{"formula": "WMoTeS3", "case": "freestanding sheet", "xc": "Stillinger-Weber (force field)", "energy of mixing from WMoS4 and WMoTe4 as such sheets [meV/atom]": 23.89}